With r2SCAN meta-GGA, we obtain for MnFe4Co4Ni [P4mm] (+3% uniaxial strain along [110], other dimensions held) a density of states within about 0.2 eV of the Fermi level of 0.867 states/eV per atom, a spin polarisation near the Fermi level of -62.77 % and a largest spin moment on one atom of 3.225 μB.

With BEEF-vdW, we obtain for NiAs-type TiSb [P63/mmc] a density of states within about 0.2 eV of the Fermi level of 0.891 states/eV per atom.

With r2SCAN meta-GGA, we obtain for Ti5C2N3 [Immm] (+1.5% (001) biaxial strain) a density of states within about 0.2 eV of the Fermi level of 0.349 states/eV per atom, an energy relative to the unstrained cell of 8.283 meV/atom and a mean in-plane stress, positive in tension of 8.988 GPa.

With DFT (PBEsol), we obtain for Pd3InSn2 [P-6m2] (at 4 GPa) a density of states within about 0.2 eV of the Fermi level of 0.472 states/eV per atom.

With SCAN+rVV10, we obtain for CoPtNi2Ge2 [P4mm] (on the lattice of PdPtNi2Ge2) a density of states within about 0.2 eV of the Fermi level of 0.295 states/eV per atom, a spin polarisation near the Fermi level of -17.30 % and a largest spin moment on one atom of 1.408 μB.

With HSE06 hybrid DFT, we obtain for MoO3 [P6/mmm] a density of states within about 0.2 eV of the Fermi level of 0.117 states/eV per atom.

Calculations on Ti4IrNi3 [R-3m] (+0.8% (0001) biaxial strain) with DFT (PBEsol) yield a density of states within about 0.2 eV of the Fermi level of 1.248 states/eV per atom, an energy relative to the unstrained cell of 1.463 meV/atom and a mean in-plane stress, positive in tension of 2.083 GPa.

With r2SCAN+SOC, we obtain for Hf4AuGeC2 [P-6m2] (-3% (0001) biaxial strain) a density of states within about 0.2 eV of the Fermi level of 0.449 states/eV per atom, an energy relative to the unstrained cell of 30.12 meV/atom and a mean in-plane stress, positive in tension of -10.24 GPa.

Calculations on V5Mo3 [P4/mmm] with rSCAN yield a density of states within about 0.2 eV of the Fermi level of 1.038 states/eV per atom.

With HSE06 hybrid DFT, we obtain for Ir8Ni [I4/mmm] (under uniaxial strain of +1.5% in the [100] direction) a density of states within about 0.2 eV of the Fermi level of 0.859 states/eV per atom, an energy relative to the unstrained cell of 4.960 meV/atom and a uniaxial stress, positive in tension of 7.574 GPa.

With r2SCAN meta-GGA, we obtain for NbCo4Al3 [P4/mmm] a density of states within about 0.2 eV of the Fermi level of 0.365 states/eV per atom.

Calculations on Ti2W7 [P-3m1] (under uniaxial strain of +1.2% in the [1-100] direction) with MS0 yield a density of states within about 0.2 eV of the Fermi level of 0.708 states/eV per atom.

With SCAN, we obtain for V2PdCu [P4/mmm] a density of states within about 0.2 eV of the Fermi level of 0.801 states/eV per atom and a mean Fermi velocity of 3.408 10⁵ m/s.

Calculations on Ba2Ga3Al4Ge [P-4m2] with r2SCAN meta-GGA yield a density of states within about 0.2 eV of the Fermi level of 0.200 states/eV per atom.

With r2SCAN meta-GGA, we obtain for ordered Ta0.8Nb0.2Mo [P4/mmm] a density of states within about 0.2 eV of the Fermi level of 0.652 states/eV per atom.

With v2-sregTM, we obtain for Pd3SeS5 [R3] a density of states within about 0.2 eV of the Fermi level of 0.301 states/eV per atom.

Calculations on Pt3TeSe3S2 [Cm] (-4.5% biaxial strain in the (010) plane) with optB86b-vdW yield a density of states within about 0.2 eV of the Fermi level of 0.247 states/eV per atom.

With r2SCAN meta-GGA, we obtain for V2Nb3MoC4 [P3m1] a density of states within about 0.2 eV of the Fermi level of 0.714 states/eV per atom and a largest spin moment on one atom of 0.004 μB.

Calculations on LaNi2Ga [P63/mmc] with DFT (PBEsol) yield a density of states within about 0.2 eV of the Fermi level of 0.731 states/eV per atom, a shear modulus (Hill average) of 37.19 GPa, a Young's modulus (Hill average) of 98.38 GPa, an elastic constant C11 of 176.8 GPa, an elastic constant C12 of 75.75 GPa and an elastic constant C13 of 55.48 GPa.

Calculations on CuFe2CoNi [P4mm] with HSE06 hybrid DFT yield a density of states within about 0.2 eV of the Fermi level of 0.431 states/eV per atom, a spin polarisation near the Fermi level of -55.49 % and a largest spin moment on one atom of 3.159 μB.

With HSE06 hybrid DFT, we obtain for CrSn4C5 [P3m1] a density of states within about 0.2 eV of the Fermi level of 0.054 states/eV per atom, a spin polarisation near the Fermi level of 89.47 % and a largest spin moment on one atom of 2.510 μB.

With PBEsol+SOC, we obtain for face-centered cubic Ir ([110]–[001] shear strain: +4.5%) a density of states within about 0.2 eV of the Fermi level of 0.939 states/eV per atom, a mean Fermi velocity of 7.242 10⁵ m/s, an energy relative to the unstrained cell of 25.79 meV/atom and a shear stress of 12.85 GPa.

Calculations on TiMo2TaSi4 [Pmm2] (+1.2% biaxial strain in the (100) plane) with HSE06 hybrid DFT (remark: doubtful) yield a density of states within about 0.2 eV of the Fermi level of 0.265 states/eV per atom.

Calculations on PuMn2 [Fd-3m] with HSE06 hybrid DFT yield a density of states within about 0.2 eV of the Fermi level of 1.277 states/eV per atom.